Calculated properties

Formula	System	Method	Remark	Result
aqueous Ge-O scission with HF as the etching species (Ge(OGeH₃)₂(OH)-OGeH₃ cluster for GeO₂)	extra explicit waters: 3, etchant: 1 M, mechanism: associative	ωB97M-V/SMD//B3LYP-D4	this method missed its lab check	ΔEel of the Ge–O bond-breaking transition state TS3 vs. separated reactants -37.9 kJ/mol; Eel(product complex) − Eel(separated reactants) -42.9 kJ/mol
aqueous Zr-O scission with HF as the etching species (Zr(OH)₃-OZr(OH)₃ cluster for ZrO₂)	1 supplementary explicit water, [etchant] 1 mol/L, the new group coordinating to the metal as the first step	ωB97M-V/SMD//B3LYP-D4	this method missed its lab check; no saddle was found, so a constrained structure stands in for it; includes the metal's uptake of water; the metal may hold too few waters; forms with a further bridge, which can be much lower, were left out	ΔEel of the Zr–O bond-breaking transition state TS3 vs. separated reactants -76.2 kJ/mol
aqueous In-As scission with H₂SO₄ as the etching species (In(OH)₂(H₂O)-AsH₂ cluster for InAs)	via initial addition of the incoming ligand to the metal, 1 M etchant as a preformed complex, 3 added explicit waters	ωB97M-V/SMD//B3LYP-D4	this method missed its lab check; includes the metal's uptake of water; the metal may hold too few waters	ΔEel of the In–As bond-breaking transition state TS3 vs. separated reactants -97.8 kJ/mol; Eel(product complex) − Eel(separated reactants) -123.3 kJ/mol